r²SCAN+rVV10 predicts that C17H16BrNO (P21) has a N 2p orbital occupancy per atom of 3.6, a VBM-referenced center of mass of the occupied N 2p partial DOS of -5.48 eV, a Br 4p orbital occupancy per atom of 5.1 and a VBM-referenced center of mass of the occupied Br 4p partial DOS of -3.15 eV.
r2SCAN predicts that VFeAlC (P-3m1) has a C 2p orbital occupancy per atom of 3.3 and an occupied C 2p band center relative to the Fermi level of -5.27 eV.
r2SCAN gives LaCe3B24 (P4/mmm) a Ce 4f orbital occupancy per atom of 1.3, an occupied Ce 4f band center relative to the Fermi level of -0.44 eV, a B 2p orbital occupancy per atom of 2.4 and an occupied B 2p band center relative to the Fermi level of -5.75 eV.
r2SCAN predicts that Sn3YBa4O12 (Im-3m) has a Sn 5p orbital occupancy per atom of 0.9, an occupied Sn 5p band center relative to the Fermi level of -3.41 eV, an O 2p orbital occupancy per atom of 5.1 and an occupied O 2p band center relative to the Fermi level of -1.49 eV.
r²SCAN+rVV10 predicts that C3H3BrN2 (P2_1/c) has a Br 4p orbital occupancy per atom of 5.0 and a VBM-referenced center of mass of the occupied Br 4p partial DOS of -2.79 eV.
r2SCAN predicts that Sn2ZnLa (P4/nmm) has a Sn 5s orbital occupancy per atom of 1.5, an occupied Sn 5s band center relative to the Fermi level of -7.03 eV, a Sn 5p orbital occupancy per atom of 2.9 and an occupied Sn 5p band center relative to the Fermi level of -2.11 eV.
r2SCAN predicts that ZrLa8 (I4/mmm) has a La 5d orbital occupancy per atom of 2.4, an occupied La 5d band center relative to the Fermi level of -0.95 eV, a La 4f orbital occupancy per atom of 0.1, an occupied La 4f band center relative to the Fermi level of -0.59 eV, a Zr 4d orbital occupancy per atom of 2.8 and an occupied Zr 4d band center relative to the Fermi level of -0.79 eV.
r2SCAN gives La3Sn2O (Pnma) a La 5d orbital occupancy per atom of 1.7, an occupied La 5d band center relative to the Fermi level of -2.07 eV, a La 4f orbital occupancy per atom of 0.2, an occupied La 4f band center relative to the Fermi level of -1.78 eV, a Sn 5s orbital occupancy per atom of 1.4 and an occupied Sn 5s band center relative to the Fermi level of -6.48 eV.
r2SCAN gives ThIrGa (P-62m) a Th 6d orbital occupancy per atom of 2.7, an occupied Th 6d band center relative to the Fermi level of -2.91 eV, a Th 5f orbital occupancy per atom of 0.6, an occupied Th 5f band center relative to the Fermi level of -2.00 eV, an Ir 5d orbital occupancy per atom of 7.9 and an occupied Ir 5d band center relative to the Fermi level of -2.87 eV.
r2SCAN predicts that Sn5Ag3Ba2 (P-4m2) has a Ba 5p orbital occupancy per atom of 6.0, an occupied Ba 5p band center relative to the Fermi level of -14.34 eV, an Ag 4d orbital occupancy per atom of 9.9, an occupied Ag 4d band center relative to the Fermi level of -4.98 eV, a Sn 5s orbital occupancy per atom of 1.6 and an occupied Sn 5s band center relative to the Fermi level of -7.25 eV.
r2SCAN gives Ra2MgRuO6 (Fm-3m) a Ru 4d orbital occupancy per atom of 5.5, an occupied Ru 4d band center relative to the Fermi level of -4.65 eV, an O 2p orbital occupancy per atom of 5.1 and an occupied O 2p band center relative to the Fermi level of -2.61 eV.
r²SCAN+rVV10 gives Hg2KCs3Cl8 (P-3m1) a Cs 5p orbital occupancy per atom of 6.0, a VBM-referenced center of mass of the occupied Cs 5p partial DOS of -6.36 eV, a K 3p orbital occupancy per atom of 6.0, a VBM-referenced center of mass of the occupied K 3p partial DOS of -11.19 eV, a Hg 5d orbital occupancy per atom of 10 and a VBM-referenced center of mass of the occupied Hg 5d partial DOS of -4.99 eV.